Calculated properties

r²SCAN+rVV10 run on a shorted capacitor of wurtzite Al0.67Sc0.33N (0001) between Mo(110) electrodes, 8 cation planes thick, ordered alloy with zigzag chains of the rarer cation, bcc Mo strained to fit the film, single domain, with Ti in place of the metal of the electrode's first plane at its top interface, polarized away from the top interface, at the interface that the polarization points away from (remark: not checked against measurements) finished: N_contacts/A for N(film)–Ti(electrode) = 22.9 per nm², minimum distance between N in the film and Ti in the electrode = 2.00 angstrom, average N–Ti contact length (N in the film, Ti in the electrode) = 2.29 angstrom, N_contacts/A for Al(film)–Ti(electrode) = 19.3 per nm², minimum distance between Al in the film and Ti in the electrode = 2.67 angstrom, average Al–Ti contact length (Al in the film, Ti in the electrode) = 2.97 angstrom